Relaxed structures from a DFT study of Ti at the coincidence interface of Ir(111) with TiN(001)

They can include metastable forms and reference structures, such as a clean host or a free molecule. Learned potentials proposed many of the starting structures, and made any amorphous part.

A periodic cell (Ir95N44Ti45), relaxed in r2SCAN with the first 38 atoms held:
184
Lattice="-2.7187 9.4178 0 -10.8748 0 0 0.2571 1.3973 22.3014" pbc="T T T"
N -5.937 3.401 18.472
N -7.629 5.966 18.516
N -6.96 10.257 18.512
N -11.836 6.86 18.606
N -2.69 9.404 18.612
N -8.371 1.734 18.723
N -9.361 8.602 18.7
Ti -6.284 1.342 18.767
Ti -10.405 1.964 18.813
N -1.811 2.458 18.809
Ti -3.92 2.897 18.772
Ti -7.946 3.894 18.773
N -10.057 4.355 18.791
Ti -1.383 4.905 18.84
N -3.48 5.051 18.765
Ti -5.589 5.459 18.767
Ti -9.641 6.406 18.839
Ti -3.129 7.415 18.84
N -5.197 7.61 18.753
Ti -7.311 8.134 18.844
Ti -11.398 8.884 18.81
Ti -4.929 9.83 18.854
Ir -3.888 4.589 20.838
Ir -7.953 2.192 20.867
Ir -2.466 2.212 20.887
Ir -9.377 4.56 20.905
Ir -5.247 6.966 20.889
Ir -9.305 9.245 20.907
Ir -5.199 2.216 21.119
Ir -6.604 4.586 21.119
Ir -7.972 6.931 21.127
Ir -6.56 9.273 21.144
Ir -10.712 6.916 21.18
Ir -2.5 6.92 21.243
Ir -12.048 9.262 21.243
Ir -3.856 9.263 21.194
Ir -10.679 2.202 21.27
Ir -1.155 4.558 21.277
Ir -8.27 2.356 0.948
Ir -9.621 9.417 0.932
Ir -5.512 2.386 0.981
Ir -2.816 2.365 1.038
Ir -9.619 4.715 1.038
Ir -6.87 4.729 0.993
Ir -4.181 4.734 1.008
Ir -8.254 7.074 1.012
Ir -5.519 7.098 1.04
Ir -6.872 9.467 1.005
Ir -10.942 2.379 1.125
Ir -1.431 4.714 1.14
Ir -10.956 7.095 1.09
Ir -2.79 7.064 1.133
Ir -4.162 9.43 1.098
Ir -12.309 9.451 1.111
Ir -6.886 1.589 3.204
Ir -4.191 1.592 3.236
Ir -8.234 3.941 3.218
Ir -5.54 3.94 3.214
Ir -6.895 6.298 3.214
Ir -8.253 8.658 3.201
Ir -5.549 8.654 3.249
Ir -9.575 1.598 3.293
Ir -1.451 1.589 3.262
Ir -2.826 3.934 3.261
Ir -10.933 3.952 3.308
Ir -12.297 6.295 3.297
Ir -9.589 6.306 3.27
Ir -4.191 6.286 3.257
Ir -10.941 8.662 3.277
Ir -2.793 8.652 3.277
Ir -2.814 0.808 5.431
Ir -2.8 5.515 5.445
Ir -6.909 7.883 5.435
Ir -4.169 7.864 5.428
Ir -8.233 0.806 5.526
Ir -5.558 0.814 5.469
Ir -0.076 0.812 5.471
Ir -9.584 3.154 5.495
Ir -6.906 3.159 5.485
Ir -4.188 3.161 5.45
Ir -1.44 3.17 5.461
Ir -10.943 5.529 5.529
Ir -8.259 5.513 5.501
Ir -5.559 5.515 5.454
Ir -12.319 7.89 5.476
Ir -9.607 7.869 5.514
Ir -2.804 2.374 7.621
Ir -4.173 4.743 7.618
Ir -5.554 7.107 7.613
Ir -2.805 7.09 7.628
Ir -4.174 9.423 7.614
Ir -6.903 9.463 7.624
Ir -10.956 2.394 7.651
Ir -5.544 2.391 7.688
Ir -6.901 4.736 7.691
Ir -1.447 4.737 7.659
Ir -8.274 7.065 7.745
Ir -12.32 9.447 7.718
Ir -8.222 2.379 7.818
Ir -9.575 4.743 7.823
Ir -10.952 7.1 7.821
Ir -9.603 9.434 7.761
Ir -4.142 1.591 9.844
Ir -1.445 1.581 9.833
Ir -2.797 3.937 9.836
Ir -4.188 6.301 9.831
Ir -5.567 8.646 9.812
Ir -2.875 8.645 9.849
Ir -9.66 1.591 9.912
Ir -11.019 3.927 9.873
Ir -5.501 3.96 9.852
Ir -6.859 6.3 9.872
Ir -1.542 6.264 9.864
Ir -8.256 8.657 9.898
Ti -9.651 6.326 10.144
Ir -6.828 1.549 10.171
Ir -11.044 8.637 10.201
Ir -8.278 3.958 10.267
Ti -1.747 2.66 12.136
Ti -3.436 5.125 12.111
Ti -5.122 7.576 12.117
Ti -6.799 10.092 12.243
N -6.324 1.276 12.313
Ti -8.46 1.71 12.277
Ti -5.833 3.314 12.272
Ti -10.193 4.228 12.336
Ti -7.579 5.952 12.315
N -9.726 6.375 12.3
Ti -11.913 6.858 12.307
Ti -9.355 8.549 12.293
N -11.465 8.954 12.334
Ti -2.792 9.541 12.271
N -8.031 3.831 12.374
N -7.2 8.06 12.535
N -4.795 9.814 12.543
N -10.559 2.182 12.557
N -3.809 2.997 12.56
N -1.384 4.689 12.607
N -5.502 5.531 12.561
N -3.08 7.219 12.573
Ti -6.301 1.254 14.443
N -8.403 1.697 14.449
N -5.917 3.392 14.434
Ti -8.047 3.841 14.448
N -7.642 5.959 14.446
N -9.377 8.537 14.435
N -6.901 10.242 14.437
Ti -10.52 2.114 14.543
Ti -3.76 2.943 14.477
N -10.131 4.278 14.522
Ti -1.359 4.728 14.54
Ti -5.512 5.505 14.484
Ti -9.75 6.416 14.456
N -11.852 6.836 14.47
Ti -3.081 7.298 14.498
Ti -7.259 8.091 14.464
Ti -11.491 8.964 14.47
N -2.706 9.404 14.469
Ti -4.803 9.828 14.502
N -1.731 2.544 14.59
N -3.441 5.105 14.595
N -5.161 7.674 14.558
Ti -5.923 3.373 16.54
N -6.305 1.268 16.572
Ti -8.39 1.691 16.579
N -3.817 2.972 16.636
N -8.033 3.831 16.576
N -5.532 5.546 16.634
Ti -7.671 6.016 16.572
N -9.742 6.418 16.622
Ti -11.81 6.87 16.607
N -7.276 8.108 16.634
Ti -9.369 8.576 16.558
N -11.465 8.985 16.608
Ti -2.724 9.402 16.622
Ti -6.914 10.196 16.58
N -10.505 2.141 16.7
Ti -1.718 2.554 16.746
Ti -10.129 4.262 16.673
N -1.342 4.681 16.721
Ti -3.444 5.134 16.693
N -3.091 7.252 16.683
Ti -5.183 7.665 16.663
N -4.818 9.807 16.673

A periodic cell (Ir95N44Ti45), relaxed in r2SCAN with the first 38 atoms held:
184
Lattice="-2.7187 9.4178 0 -10.8748 0 0 0.2571 1.3973 22.3014" pbc="T T T"
N -5.937 3.401 18.472
N -7.629 5.966 18.516
N -6.96 10.257 18.512
N -11.836 6.86 18.606
N -2.69 9.404 18.612
N -8.371 1.734 18.723
N -9.361 8.602 18.7
Ti -6.284 1.342 18.767
Ti -10.405 1.964 18.813
N -1.811 2.458 18.809
Ti -3.92 2.897 18.772
Ti -7.946 3.894 18.773
N -10.057 4.355 18.791
Ti -1.383 4.905 18.84
N -3.48 5.051 18.765
Ti -5.589 5.459 18.767
Ti -9.641 6.406 18.839
Ti -3.129 7.415 18.84
N -5.197 7.61 18.753
Ti -7.311 8.134 18.844
Ti -11.398 8.884 18.81
Ti -4.929 9.83 18.854
Ir -3.888 4.589 20.838
Ir -7.953 2.192 20.867
Ir -2.466 2.212 20.887
Ir -9.377 4.56 20.905
Ir -5.247 6.966 20.889
Ir -9.305 9.245 20.907
Ir -5.199 2.216 21.119
Ir -6.604 4.586 21.119
Ir -7.972 6.931 21.127
Ir -6.56 9.273 21.144
Ir -10.712 6.916 21.18
Ir -2.5 6.92 21.243
Ir -12.048 9.262 21.243
Ir -3.856 9.263 21.194
Ir -10.679 2.202 21.27
Ir -1.155 4.558 21.277
Ir -9.611 9.412 0.935
Ir -8.26 2.352 0.95
Ir -5.502 2.383 0.978
Ir -2.807 2.359 1.041
Ir -9.609 4.71 1.038
Ir -6.863 4.725 0.994
Ir -4.172 4.728 1.01
Ir -8.243 7.07 1.011
Ir -5.509 7.095 1.041
Ir -6.862 9.464 1.004
Ir -10.932 2.374 1.123
Ir -1.42 4.708 1.139
Ir -10.947 7.092 1.091
Ir -2.783 7.057 1.138
Ir -12.301 9.448 1.105
Ir -4.153 9.427 1.093
Ir -6.872 1.58 3.205
Ir -4.175 1.582 3.235
Ir -8.22 3.933 3.225
Ir -5.526 3.931 3.214
Ir -6.88 6.291 3.213
Ir -8.236 8.65 3.202
Ir -9.561 1.593 3.291
Ir -1.434 1.578 3.266
Ir -10.917 3.938 3.308
Ir -2.813 3.924 3.259
Ir -12.282 6.29 3.294
Ir -9.573 6.297 3.262
Ir -4.175 6.282 3.256
Ir -5.533 8.646 3.254
Ir -2.778 8.648 3.278
Ir -10.928 8.655 3.274
Ir -2.798 0.795 5.437
Ir -5.526 5.509 5.431
Ir -2.783 5.503 5.435
Ir -4.145 7.855 5.431
Ir -10.926 0.807 5.474
Ir -8.212 0.784 5.496
Ir -5.54 0.803 5.471
Ir -6.885 3.148 5.484
Ir -9.561 3.157 5.523
Ir -4.172 3.151 5.452
Ir -1.422 3.156 5.46
Ir -10.936 5.522 5.498
Ir -8.235 5.494 5.501
Ir -12.287 7.867 5.499
Ir -9.585 7.857 5.511
Ir -6.898 7.862 5.458
Ir -2.786 2.364 7.623
Ir -4.154 4.734 7.611
Ir -1.415 4.726 7.646
Ir -5.52 7.084 7.614
Ir -2.79 7.063 7.633
Ir -4.144 9.417 7.617
Ir -6.884 9.45 7.631
Ir -10.932 2.377 7.665
Ir -5.518 2.381 7.679
Ir -6.889 4.697 7.725
Ir -8.231 7.054 7.703
Ir -12.294 9.437 7.702
Ir -8.191 2.369 7.833
Ir -9.556 4.73 7.828
Ir -10.933 7.087 7.793
Ir -9.589 9.42 7.787
Ir -4.129 1.56 9.834
Ir -1.412 1.57 9.836
Ir -5.439 3.929 9.846
Ir -2.762 3.928 9.842
Ir -4.165 6.285 9.819
Ir -5.532 8.645 9.824
Ir -9.62 1.566 9.903
Ir -10.994 3.891 9.878
Ir -12.374 6.256 9.865
Ir -6.855 6.302 9.858
Ir -8.202 8.609 9.916
Ir -2.852 8.626 9.858
Ti -8.154 3.917 10.142
Ir -6.819 1.565 10.203
Ir -11.027 8.66 10.162
Ir -9.591 6.23 10.278
Ti -1.76 2.659 12.13
Ti -3.445 5.119 12.109
Ti -5.131 7.572 12.123
Ti -6.813 10.096 12.248
N -6.334 1.285 12.321
Ti -8.477 1.718 12.308
Ti -5.859 3.346 12.279
N -8.084 3.852 12.298
Ti -10.234 4.255 12.329
Ti -7.628 6.01 12.328
Ti -11.943 6.891 12.288
Ti -9.372 8.549 12.265
N -11.479 8.954 12.327
Ti -2.806 9.548 12.265
N -9.762 6.416 12.38
N -7.237 8.059 12.512
N -4.812 9.825 12.545
N -10.586 2.187 12.581
N -3.82 3.003 12.556
N -1.394 4.701 12.601
N -5.511 5.546 12.562
N -3.089 7.224 12.574
Ti -6.309 1.267 14.429
N -5.934 3.403 14.425
Ti -8.063 3.851 14.446
N -7.656 5.963 14.447
N -9.39 8.554 14.436
N -6.914 10.248 14.436
N -8.416 1.705 14.451
Ti -10.54 2.12 14.54
Ti -3.775 2.945 14.474
N -10.144 4.286 14.523
Ti -1.365 4.739 14.545
Ti -5.523 5.507 14.475
Ti -9.77 6.416 14.456
N -11.866 6.843 14.476
Ti -3.101 7.304 14.503
Ti -7.271 8.105 14.477
Ti -11.496 8.97 14.481
N -2.719 9.411 14.472
Ti -4.811 9.833 14.503
N -1.743 2.548 14.596
N -3.455 5.112 14.594
N -5.173 7.679 14.551
Ti -5.94 3.382 16.537
N -6.311 1.271 16.564
Ti -8.394 1.707 16.569
N -3.821 2.976 16.636
N -8.04 3.835 16.593
N -5.542 5.548 16.632
Ti -7.668 6.01 16.569
N -9.748 6.425 16.603
Ti -11.832 6.876 16.614
N -7.283 8.112 16.633
Ti -9.377 8.583 16.569
N -11.471 8.986 16.612
Ti -2.727 9.402 16.623
Ti -6.917 10.204 16.579
N -10.511 2.147 16.702
Ti -1.726 2.562 16.748
Ti -10.129 4.256 16.676
N -1.353 4.682 16.723
Ti -3.45 5.129 16.691
N -3.094 7.256 16.681
Ti -5.192 7.667 16.661
N -4.824 9.809 16.673

A periodic cell (Ir95N44Ti45), relaxed in r2SCAN with the first 38 atoms held:
184
Lattice="-2.7187 9.4178 0 -10.8748 0 0 0.2571 1.3973 22.3014" pbc="T T T"
N -5.937 3.401 18.472
N -7.629 5.966 18.516
N -6.96 10.257 18.512
N -11.836 6.86 18.606
N -2.69 9.404 18.612
N -8.371 1.734 18.723
N -9.361 8.602 18.7
Ti -6.284 1.342 18.767
Ti -10.405 1.964 18.813
N -1.811 2.458 18.809
Ti -3.92 2.897 18.772
Ti -7.946 3.894 18.773
N -10.057 4.355 18.791
Ti -1.383 4.905 18.84
N -3.48 5.051 18.765
Ti -5.589 5.459 18.767
Ti -9.641 6.406 18.839
Ti -3.129 7.415 18.84
N -5.197 7.61 18.753
Ti -7.311 8.134 18.844
Ti -11.398 8.884 18.81
Ti -4.929 9.83 18.854
Ir -3.888 4.589 20.838
Ir -7.953 2.192 20.867
Ir -2.466 2.212 20.887
Ir -9.377 4.56 20.905
Ir -5.247 6.966 20.889
Ir -9.305 9.245 20.907
Ir -5.199 2.216 21.119
Ir -6.604 4.586 21.119
Ir -7.972 6.931 21.127
Ir -6.56 9.273 21.144
Ir -10.712 6.916 21.18
Ir -2.5 6.92 21.243
Ir -12.048 9.262 21.243
Ir -3.856 9.263 21.194
Ir -10.679 2.202 21.27
Ir -1.155 4.558 21.277
Ir -8.274 2.362 0.945
Ir -9.625 9.422 0.934
Ir -5.515 2.39 0.979
Ir -2.817 2.367 1.049
Ir -9.621 4.72 1.038
Ir -6.873 4.732 0.994
Ir -4.184 4.739 1.008
Ir -8.256 7.08 1.008
Ir -5.521 7.104 1.041
Ir -6.875 9.468 1.004
Ir -10.943 2.383 1.13
Ir -1.431 4.718 1.14
Ir -10.96 7.1 1.09
Ir -2.794 7.069 1.131
Ir -4.164 9.436 1.093
Ir -12.312 9.455 1.109
Ir -6.894 1.595 3.201
Ir -4.199 1.599 3.23
Ir -8.238 3.947 3.219
Ir -5.546 3.949 3.214
Ir -6.901 6.305 3.213
Ir -8.26 8.663 3.202
Ir -9.577 1.604 3.297
Ir -1.457 1.592 3.26
Ir -2.835 3.945 3.257
Ir -10.936 3.955 3.312
Ir -12.304 6.304 3.295
Ir -9.595 6.313 3.263
Ir -4.195 6.295 3.258
Ir -10.95 8.669 3.284
Ir -5.555 8.656 3.251
Ir -2.797 8.656 3.281
Ir -5.555 0.83 5.439
Ir -2.829 0.812 5.427
Ir -4.196 3.169 5.447
Ir -2.809 5.524 5.442
Ir -4.174 7.875 5.434
Ir -8.241 0.814 5.532
Ir -0.097 0.831 5.452
Ir -9.592 3.171 5.528
Ir -6.913 3.163 5.484
Ir -1.456 3.171 5.452
Ir -10.954 5.52 5.503
Ir -8.264 5.52 5.497
Ir -5.564 5.521 5.452
Ir -12.314 7.894 5.504
Ir -9.618 7.882 5.517
Ir -6.931 7.885 5.458
Ir -2.817 2.376 7.617
Ir -4.176 4.748 7.613
Ir -1.456 4.751 7.644
Ir -5.556 7.113 7.614
Ir -2.817 7.09 7.637
Ir -4.182 9.445 7.606
Ir -6.927 9.482 7.622
Ir -10.974 2.395 7.661
Ir -5.55 2.4 7.678
Ir -6.914 4.733 7.703
Ir -8.271 7.095 7.716
Ir -12.317 9.445 7.746
Ir -8.229 2.385 7.81
Ir -9.592 4.753 7.808
Ir -10.957 7.107 7.818
Ir -9.631 9.434 7.812
Ir -4.163 1.587 9.826
Ir -1.45 1.602 9.83
Ir -2.811 3.944 9.833
Ir -4.2 6.307 9.821
Ir -2.926 8.643 9.829
Ir -5.584 8.659 9.826
Ir -9.651 1.595 9.906
Ir -11.044 3.953 9.881
Ir -5.493 3.981 9.855
Ir -6.883 6.316 9.867
Ir -1.548 6.295 9.87
Ir -8.236 8.661 9.912
Ti -11.144 8.725 10.106
Ir -6.861 1.545 10.197
Ir -8.245 3.924 10.233
Ir -9.704 6.377 10.282
Ti -1.727 2.662 12.149
Ti -3.44 5.116 12.102
Ti -5.118 7.57 12.123
Ti -6.788 10.095 12.229
N -6.312 1.286 12.319
Ti -8.455 1.7 12.287
Ti -5.835 3.325 12.276
Ti -10.176 4.23 12.284
Ti -7.599 5.955 12.283
N -11.418 8.894 12.302
Ti -2.758 9.518 12.251
N -8.041 3.837 12.363
N -9.72 6.374 12.39
Ti -11.918 6.803 12.352
Ti -9.321 8.515 12.352
N -7.208 8.042 12.524
N -4.782 9.811 12.539
N -10.543 2.177 12.558
N -3.8 2.991 12.554
N -1.375 4.694 12.602
N -5.508 5.53 12.562
N -3.076 7.2 12.582
Ti -6.297 1.265 14.434
N -8.398 1.688 14.449
N -5.915 3.392 14.43
N -9.367 8.537 14.446
N -6.894 10.239 14.434
Ti -10.518 2.112 14.539
Ti -3.758 2.93 14.473
Ti -8.051 3.84 14.458
N -10.127 4.272 14.526
Ti -5.509 5.492 14.479
N -7.638 5.95 14.453
Ti -9.742 6.385 14.467
N -11.851 6.826 14.484
Ti -3.093 7.296 14.502
Ti -7.249 8.105 14.471
Ti -11.482 8.958 14.456
N -2.7 9.398 14.464
Ti -4.787 9.825 14.489
N -1.723 2.539 14.582
Ti -1.351 4.718 14.552
N -3.442 5.1 14.598
N -5.156 7.671 14.553
Ti -5.924 3.367 16.54
N -6.302 1.267 16.568
Ti -8.39 1.682 16.576
N -3.815 2.969 16.635
N -8.032 3.828 16.579
N -5.535 5.546 16.634
Ti -7.654 6.023 16.58
N -9.737 6.417 16.606
Ti -11.822 6.876 16.608
N -7.27 8.106 16.634
Ti -9.371 8.583 16.554
N -11.463 8.982 16.62
Ti -2.71 9.403 16.621
Ti -6.905 10.197 16.582
N -10.501 2.139 16.698
Ti -1.718 2.55 16.745
Ti -10.127 4.243 16.686
N -1.342 4.674 16.725
Ti -3.442 5.123 16.692
N -3.086 7.252 16.682
Ti -5.178 7.665 16.663
N -4.816 9.806 16.671

A periodic cell (Ir95N44Ti45), relaxed in r2SCAN with the first 38 atoms held:
184
Lattice="-2.7187 9.4178 0 -10.8748 0 0 0.2571 1.3973 22.3014" pbc="T T T"
N -5.937 3.401 18.472
N -7.629 5.966 18.516
N -6.96 10.257 18.512
N -11.836 6.86 18.606
N -2.69 9.404 18.612
N -8.371 1.734 18.723
N -9.361 8.602 18.7
Ti -6.284 1.342 18.767
Ti -10.405 1.964 18.813
N -1.811 2.458 18.809
Ti -3.92 2.897 18.772
Ti -7.946 3.894 18.773
N -10.057 4.355 18.791
Ti -1.383 4.905 18.84
N -3.48 5.051 18.765
Ti -5.589 5.459 18.767
Ti -9.641 6.406 18.839
Ti -3.129 7.415 18.84
N -5.197 7.61 18.753
Ti -7.311 8.134 18.844
Ti -11.398 8.884 18.81
Ti -4.929 9.83 18.854
Ir -3.888 4.589 20.838
Ir -7.953 2.192 20.867
Ir -2.466 2.212 20.887
Ir -9.377 4.56 20.905
Ir -5.247 6.966 20.889
Ir -9.305 9.245 20.907
Ir -5.199 2.216 21.119
Ir -6.604 4.586 21.119
Ir -7.972 6.931 21.127
Ir -6.56 9.273 21.144
Ir -10.712 6.916 21.18
Ir -2.5 6.92 21.243
Ir -12.048 9.262 21.243
Ir -3.856 9.263 21.194
Ir -10.679 2.202 21.27
Ir -1.155 4.558 21.277
Ir -8.256 2.347 0.95
Ir -9.607 9.408 0.937
Ir -5.5 2.378 0.98
Ir -2.804 2.352 1.041
Ir -9.607 4.709 1.042
Ir -6.855 4.722 0.99
Ir -4.167 4.724 1.012
Ir -8.239 7.065 1.014
Ir -5.506 7.091 1.04
Ir -6.86 9.459 1.003
Ir -10.928 2.368 1.123
Ir -1.42 4.701 1.146
Ir -10.945 7.087 1.087
Ir -2.779 7.055 1.133
Ir -12.296 9.442 1.104
Ir -4.149 9.42 1.093
Ir -6.868 1.572 3.213
Ir -4.17 1.572 3.234
Ir -8.213 3.923 3.216
Ir -5.522 3.922 3.213
Ir -6.872 6.281 3.213
Ir -8.232 8.642 3.206
Ir -9.555 1.58 3.292
Ir -1.428 1.568 3.265
Ir -10.909 3.933 3.307
Ir -2.807 3.919 3.257
Ir -12.277 6.284 3.296
Ir -9.569 6.289 3.263
Ir -4.171 6.273 3.26
Ir -10.924 8.648 3.273
Ir -5.527 8.635 3.253
Ir -2.773 8.636 3.281
Ir -2.796 0.783 5.437
Ir -4.151 3.144 5.431
Ir -1.415 3.146 5.449
Ir -2.773 5.492 5.44
Ir -4.142 7.84 5.436
Ir -10.92 0.793 5.472
Ir -8.197 0.783 5.528
Ir -5.529 0.793 5.47
Ir -6.874 3.126 5.487
Ir -9.566 3.151 5.495
Ir -10.916 5.505 5.532
Ir -8.225 5.481 5.495
Ir -5.529 5.485 5.454
Ir -9.575 7.835 5.482
Ir -6.895 7.85 5.461
Ir -12.275 7.86 5.498
Ir -2.779 2.354 7.609
Ir -4.143 4.707 7.615
Ir -1.423 4.7 7.648
Ir -5.516 7.07 7.616
Ir -2.775 7.053 7.634
Ir -6.879 9.436 7.627
Ir -4.143 9.404 7.615
Ir -5.53 2.345 7.723
Ir -10.922 2.364 7.652
Ir -6.865 4.68 7.694
Ir -8.233 7.045 7.721
Ir -12.292 9.425 7.702
Ir -8.192 2.355 7.828
Ir -9.551 4.717 7.804
Ir -10.925 7.077 7.796
Ir -9.588 9.415 7.822
Ir -4.061 1.529 9.806
Ir -1.388 1.56 9.844
Ir -2.761 3.91 9.829
Ir -4.151 6.284 9.829
Ir -5.526 8.596 9.813
Ir -9.625 1.528 9.895
Ir -10.983 3.882 9.871
Ir -5.459 3.933 9.853
Ir -12.38 6.236 9.875
Ir -6.82 6.242 9.874
Ir -8.183 8.614 9.926
Ir -2.832 8.619 9.851
Ti -6.676 1.515 10.112
Ir -9.624 6.274 10.231
Ir -10.988 8.663 10.17
Ir -8.175 3.811 10.291
Ti -1.757 2.669 12.141
Ti -3.436 5.131 12.098
Ti -5.144 7.574 12.141
Ti -2.813 9.553 12.236
Ti -6.843 10.126 12.239
N -6.396 1.344 12.284
Ti -5.865 3.422 12.333
Ti -10.216 4.275 12.274
Ti -7.643 6.011 12.284
Ti -11.941 6.892 12.298
Ti -9.38 8.571 12.28
N -11.491 8.957 12.33
Ti -8.513 1.729 12.363
N -8.07 3.875 12.39
N -9.758 6.408 12.364
N -7.25 8.073 12.507
N -4.827 9.832 12.538
N -10.583 2.208 12.573
N -3.826 3.03 12.56
N -1.384 4.707 12.6
N -5.518 5.54 12.562
N -3.094 7.236 12.573
Ti -6.316 1.282 14.42
N -5.932 3.416 14.44
N -7.66 5.979 14.448
N -9.396 8.562 14.432
N -6.919 10.262 14.429
N -8.425 1.713 14.462
Ti -10.542 2.128 14.542
Ti -3.766 2.951 14.475
Ti -8.078 3.88 14.452
N -10.146 4.298 14.532
Ti -1.367 4.753 14.542
Ti -5.524 5.524 14.492
Ti -9.769 6.422 14.466
N -11.867 6.85 14.473
Ti -3.101 7.316 14.501
N -5.179 7.69 14.541
Ti -7.275 8.12 14.466
Ti -11.506 8.967 14.478
N -2.724 9.419 14.47
Ti -4.818 9.838 14.489
N -1.746 2.557 14.59
N -3.453 5.122 14.598
Ti -5.932 3.375 16.535
N -6.313 1.276 16.58
Ti -8.395 1.693 16.567
N -3.825 2.98 16.635
N -8.043 3.841 16.577
N -5.542 5.557 16.634
Ti -7.672 6.038 16.579
N -9.748 6.43 16.606
Ti -11.828 6.885 16.611
N -7.285 8.117 16.628
Ti -9.375 8.601 16.56
N -11.474 8.992 16.61
Ti -2.734 9.41 16.626
Ti -6.929 10.208 16.577
N -10.517 2.151 16.703
Ti -1.729 2.561 16.747
Ti -10.143 4.256 16.69
N -1.349 4.685 16.723
Ti -3.448 5.138 16.692
N -3.097 7.261 16.681
Ti -5.19 7.674 16.66
N -4.826 9.814 16.67

A periodic cell (Ir95N44Ti45), relaxed in r2SCAN with the first 38 atoms held:
184
Lattice="-2.7187 9.4178 0 -10.8748 0 0 0.2571 1.3973 22.3014" pbc="T T T"
N -5.937 3.401 18.472
N -7.629 5.966 18.516
N -6.96 10.257 18.512
N -11.836 6.86 18.606
N -2.69 9.404 18.612
N -8.371 1.734 18.723
N -9.361 8.602 18.7
Ti -6.284 1.342 18.767
Ti -10.405 1.964 18.813
N -1.811 2.458 18.809
Ti -3.92 2.897 18.772
Ti -7.946 3.894 18.773
N -10.057 4.355 18.791
Ti -1.383 4.905 18.84
N -3.48 5.051 18.765
Ti -5.589 5.459 18.767
Ti -9.641 6.406 18.839
Ti -3.129 7.415 18.84
N -5.197 7.61 18.753
Ti -7.311 8.134 18.844
Ti -11.398 8.884 18.81
Ti -4.929 9.83 18.854
Ir -3.888 4.589 20.838
Ir -7.953 2.192 20.867
Ir -2.466 2.212 20.887
Ir -9.377 4.56 20.905
Ir -5.247 6.966 20.889
Ir -9.305 9.245 20.907
Ir -5.199 2.216 21.119
Ir -6.604 4.586 21.119
Ir -7.972 6.931 21.127
Ir -6.56 9.273 21.144
Ir -10.712 6.916 21.18
Ir -2.5 6.92 21.243
Ir -12.048 9.262 21.243
Ir -3.856 9.263 21.194
Ir -10.679 2.202 21.27
Ir -1.155 4.558 21.277
Ir -8.266 2.354 0.942
Ir -9.614 9.416 0.945
Ir -5.508 2.385 0.977
Ir -2.813 2.362 1.042
Ir -9.614 4.716 1.043
Ir -6.865 4.726 0.994
Ir -4.176 4.733 1.012
Ir -8.247 7.073 1.011
Ir -5.514 7.097 1.043
Ir -6.867 9.463 1.002
Ir -10.932 2.373 1.127
Ir -1.426 4.713 1.14
Ir -10.952 7.094 1.085
Ir -2.785 7.062 1.134
Ir -12.303 9.446 1.105
Ir -4.155 9.426 1.093
Ir -6.882 1.581 3.207
Ir -4.174 1.592 3.217
Ir -8.228 3.931 3.224
Ir -5.535 3.933 3.216
Ir -9.583 6.283 3.246
Ir -6.889 6.294 3.218
Ir -8.248 8.652 3.213
Ir -9.575 1.598 3.286
Ir -1.443 1.581 3.262
Ir -10.931 3.941 3.309
Ir -2.818 3.933 3.26
Ir -12.288 6.296 3.301
Ir -4.183 6.283 3.261
Ir -5.543 8.648 3.253
Ir -2.781 8.647 3.285
Ir -10.933 8.657 3.28
Ir -2.814 0.798 5.432
Ir -4.183 3.149 5.447
Ir -2.787 5.506 5.444
Ir -4.158 7.858 5.436
Ir -10.934 0.806 5.476
Ir -8.214 0.799 5.527
Ir -5.553 0.802 5.468
Ir -6.899 3.137 5.486
Ir -1.433 3.149 5.459
Ir -9.576 3.163 5.528
Ir -10.935 5.52 5.533
Ir -8.249 5.502 5.502
Ir -5.55 5.502 5.455
Ir -12.285 7.88 5.509
Ir -9.596 7.87 5.517
Ir -6.918 7.874 5.461
Ir -2.804 2.364 7.618
Ir -4.157 4.747 7.614
Ir -5.537 7.095 7.611
Ir -2.802 7.069 7.634
Ir -4.162 9.417 7.615
Ir -6.902 9.463 7.614
Ir -10.947 2.375 7.66
Ir -5.541 2.375 7.68
Ir -6.88 4.692 7.697
Ir -1.453 4.705 7.652
Ir -8.245 7.08 7.704
Ir -12.298 9.432 7.711
Ir -8.197 2.35 7.819
Ir -9.578 4.763 7.813
Ir -10.927 7.111 7.808
Ti -9.593 9.416 7.864
Ir -4.153 1.554 9.828
Ir -1.438 1.575 9.83
Ir -2.794 3.926 9.833
Ir -4.184 6.293 9.82
Ir -5.558 8.632 9.812
Ir -9.647 1.548 9.902
Ir -11.018 3.904 9.866
Ir -5.474 3.948 9.858
Ir -6.853 6.288 9.854
Ir -1.53 6.257 9.872
Ir -8.218 8.635 9.931
Ir -2.878 8.638 9.854
Ir -6.841 1.574 10.149
Ir -11.071 8.625 10.14
Ir -8.25 3.91 10.234
Ir -9.642 6.295 10.249
Ti -1.74 2.67 12.136
Ti -3.437 5.127 12.101
Ti -5.126 7.573 12.121
Ti -6.806 10.102 12.245
N -6.335 1.289 12.327
Ti -8.466 1.718 12.282
Ti -5.846 3.337 12.285
Ti -10.193 4.251 12.285
Ti -7.625 5.983 12.282
Ti -11.92 6.87 12.301
Ti -9.385 8.56 12.269
Ti -2.784 9.547 12.266
N -8.05 3.85 12.367
N -9.748 6.402 12.375
N -11.474 8.961 12.352
N -7.234 8.061 12.508
N -4.802 9.824 12.539
N -10.559 2.198 12.562
N -3.811 3.002 12.554
N -1.377 4.706 12.597
N -5.514 5.537 12.554
N -3.084 7.223 12.572
Ti -6.308 1.261 14.441
N -5.922 3.403 14.429
N -7.649 5.966 14.443
N -9.384 8.551 14.434
N -6.906 10.248 14.433
N -8.409 1.705 14.453
Ti -10.528 2.123 14.539
Ti -3.763 2.946 14.471
Ti -8.06 3.854 14.453
N -10.135 4.288 14.523
Ti -1.357 4.739 14.539
Ti -5.518 5.509 14.472
Ti -9.758 6.416 14.463
N -11.86 6.842 14.474
Ti -3.092 7.306 14.497
N -5.168 7.68 14.545
Ti -7.26 8.106 14.46
Ti -11.496 8.973 14.483
N -2.712 9.413 14.47
Ti -4.804 9.833 14.495
N -1.733 2.551 14.586
N -3.447 5.112 14.591
Ti -5.927 3.376 16.538
N -6.307 1.272 16.573
Ti -8.391 1.695 16.577
N -3.819 2.976 16.634
N -8.036 3.836 16.578
N -5.538 5.551 16.631
Ti -7.662 6.027 16.576
N -9.743 6.425 16.606
Ti -11.825 6.878 16.611
N -7.279 8.112 16.628
Ti -9.371 8.587 16.566
N -11.468 8.988 16.616
Ti -2.728 9.406 16.622
Ti -6.913 10.202 16.578
N -10.508 2.147 16.7
Ti -1.723 2.561 16.745
Ti -10.133 4.256 16.683
N -1.346 4.682 16.721
Ti -3.446 5.132 16.69
N -3.092 7.256 16.681
Ti -5.185 7.666 16.66
N -4.821 9.81 16.67
